PBE run on tetragonal FePt₂Ni (P4/mmm), +2% uniaxial strain along [001] finished: near-Fermi-level density of states (DOS, window half-width ≈ 0.2 eV) = 0.770 states/eV per atom, average electron speed at the Fermi level = 3.718 10⁵ m/s, spin polarization around the Fermi energy = -53.33 %, largest local spin magnetic moment μ_spin = 3.126 μ_B
revPBE run on L10 NiCu (remark: doubtful) finished: near-Fermi-level density of states (DOS, window half-width ≈ 0.2 eV) = 1.265 states/eV per atom